orthorhombic NbW$_{4}$Mo [#38] was studied in PET-OMat-S (machine-learned potential), where its formation energy equals 0.0 eV/atom.